4H-SiC in P63mc, interstitial C next to interstitial O, 4H polytype, charge 0, C1 symmetry | r2SCAN | ⟨d(C–C)⟩ over 2 C neighbors of the defect C: 1.525 Å | d(O–C) at the defect: 1.476 Å | net μ$_{spin}$: 0 μB